{"formula": "BaTa2Se6", "sg": "P-31m, no. 162", "xc": "SevenNet-l3i5 (machine-learned potential)", "elastic modulus C44 [GPa]": 8.62, "νH": 0.386, "polycrystalline longitudinal elastic wave velocity vl [km s⁻¹]": 2.728, "vt (polycrystal) [km s⁻¹]": 1.175, "Debye temperature from elastic constants [K]": 126.9}
{"formula": "Ti2IClBr4", "sg": "Pm", "xc": "r²SCAN+D3(BJ)", "ΔEf [eV atom⁻¹]": -1.61}
{"formula": "MgLaNi2P2", "sg": "P-3m1, no. 164", "case": "ε_biax = -1.5% in the (11-20) plane, all other strains zero", "xc": "GGA-PBEsol", "lowest ω_opt(Γ) (< 0 if imaginary) [1/cm]": 126.7}
{"formula": "Ga4As2BiP", "sg": "I-4, no. 82", "case": "(110) in-plane biaxial strain of +1.6%", "xc": "r²SCAN", "remark": "without LO-TO splitting", "highest optical phonon frequency at Γ [1/cm]": 322}